MEAM (force field) run on 3C-AlN, +1% biaxial strain parallel to (001) finished: elastic strain energy = 1.132 meV atom⁻¹, mean biaxial stress (tension positive) = 1.686 GPa